Crystal  System  Functional  Remark  l = 0 component of the spin population in the atom's PAW augmentation sphere [electrons]  Atomic p spin population (PAW sphere) [electrons]  d-orbital spin population in the atom's PAW sphere [electrons]
amorphous InGaZnO4 (cooled at 3 K/ps)  In atom (neighbours O at 2.09, 2.14, 2.15, 2.18 and 2.31 Å; nearest metal Ga at 3.06 Å; 2.05 Å from the defect) at an O vacancy (charge +1; the missing O was bonded to 2 In and 1 Zn; nearest metals In at 2.0 Å, In at 2.1 Å, Zn at 2.1 Å, Ga at 2.9 Å and Zn at 3.4 Å)  LAK on r²SCAN geometries  a learned potential made the glass; this form is never the stable one in HSE06  0.030  0.023  0.008